{"formula": "polar orthorhombic (Pca21) Hf0.5Zr0.5O2 with Gd on 6.25% of the cation sites and compensating vacancies on 1.56% of the O sites", "case": "(111) film at -2% biaxial strain, one quasi-random Hf15Zr15Gd2O63 cell, uniform polarization reversal with the polar and spacer layers swapping roles", "xc": "GGA-PBEsol", "remark": "not checked against measurements", "polarisation switching barrier [meV per formula unit]": 42.0, "relative energy of the reversed state (initial state = 0, dopants not redistributed) [meV per formula unit]": 21.0, "switched charge density along c divided by two (P_s) [μC/cm2]": 52.9}
{"formula": "low-cristobalite SiO2 (101) facet carrying trimethylsilyloxy groups at 2.4/nm² and OH at 2.4/nm²", "case": "O atom (bonded to C and Si of the surface; accepting an H bond from O) of reacted atomic O (turned into CH3O (with CH3 from the slab, on Si)), coverage 0.61 per nm²", "xc": "r2SCAN ΔSCF on r2SCAN+rVV10 geometries", "remark": "its lab check passed, but had no case like this; one of several forms of this termination; other products may be lower", "binding energy E_b of the oxygen 1s level with respect to the vacuum level of the surface without adsorbates (calibrated to one measured line) [eV]": 537.37, "O 1s BE shift from the substrate signal [eV]": 0.10, "ΔBE_initial(O 1s) vs. substrate peak [eV]": 0.18, "relaxation contribution to the O 1s chemical shift with respect to the substrate peak [eV]": -0.08}
{"formula": "pyridine adsorbed on Si0.5Ge0.5(100)-(2×1), with one H on each dimer atom", "case": "coverage 0.82 per nm², intact", "xc": "ωB97M-V//r2SCAN+rVV10", "remark": "not checked against measurements; one random arrangement of the alloy", "E_ad (negative values indicate attraction to the surface) [eV]": -0.38}
{"formula": "low-density amorphous InGaZnO4 (5.24 g/cm³)", "case": "In atom (with a share of the trapped electrons; neighbours O at 2.07, 2.22 and 2.26 Å; nearest metal In at 2.81 Å; 4.02 Å from the defect) at an O vacancy holding one H (charge -1; as H on metal; the missing O was bonded to 2 Ga and 1 Zn; nearest metals Ga at 1.8 Å, Zn at 2.0 Å, Ga at 2.8 Å, Zn at 3.1 Å and Zn at 3.6 Å)", "xc": "r²SCAN", "remark": "not checked against measurements; a learned potential made the glass; it may ionize in a larger cell; metals trap two of the electrons, and in HSE06 such forms are almost never as stable as charge +1; without the cell's charged background, about 0.2 eV higher per unit of positive charge; with the core hole its sign may differ", "initial-state ΔBE(In 1s) vs. the In mean in the defect-free film [eV]": 0.14, "initial-state In 1s core-level binding energy shift relative to the same atom in the defect-free structure [eV]": -0.21}
{"formula": "bare amorphous Al2O3", "case": "reaction SiMe3(NMe2) → SiMe3* + NMe2* (SiMe3(NMe2) = (dimethylamino)trimethylsilane), 1.11 nm² cell, gas at 10 Pa", "xc": "transition-state theory on r2SCAN+rVV10", "remark": "this method missed its lab check on sticking probabilities; one patch of a glass that a learned potential made; the product can fall back, so it assumes a further step that takes 1 s", "log10(r_net / s⁻¹) per site at 150 °C, competing reactions neglected": 4.0, "log10(r_net / s⁻¹) per site at 250 °C, competing reactions neglected": 3.5, "log10(r_net / s⁻¹) per site at 350 °C, competing reactions neglected": 2.7, "log10(r_net / s⁻¹) per site at 450 °C, competing reactions neglected": 0.6}
{"formula": "antipolar HfO2, orthorhombic, SG 61 (Pbca)", "case": "clamped to the polar phase's (001) plane at +3% biaxial strain, in its own lowest orientation", "xc": "GGA-PBEsol", "remark": "not checked against measurements", "ΔE vs. polar Pca21 film [meV per formula unit]": -26.8}
{"formula": "HBr adsorbate on a clean RuAl(110) substrate", "case": "coverage 1.00 per nm², intact", "xc": "rev-vdW-DF2", "remark": "the same calculation in r2SCAN+rVV10 missed its lab check; at best metastable, as a reacted form is lower in r2SCAN+rVV10", "E_ad (negative values indicate attraction to the surface) [eV]": -0.54}
{"formula": "m-phase ZrO2 (P21/c) with a silicon content of 18.8% of all cations", "case": "stress-free, one quasi-random Zr26Si6O64 cell", "xc": "r2SCAN+rVV10", "remark": "not checked against measurements; the monoclinic phase is strongly distorted; a more distorted form of the stress-free monoclinic phase is lower", "minimum pseudocubic lattice parameter [Å]": 5.036, "b_pc (a_pc ≤ b_pc ≤ c_pc) [Å]": 5.074, "largest of the three pseudocubic cell lengths [Å]": 5.326}